First-principles data

At the r²SCAN level, Sc4Ru2ZnGa (P4/mmm, No. 123) shows a net magnetic moment of 0.0 μB/atom. According to r²SCAN, TaPd12Al3 (P4/mmm, No. 123) has a net magnetic moment of 0.0 μB/atom. At the r²SCAN level, Rb2CaHgF6 (P2_1/c, No. 14) shows a net magnetic moment of 0.0 μB/atom. At the r2SCAN+rVV10 level, Ta2ReP (I-42m, No. 121) shows a net magnetic moment of 0.0 μB/atom.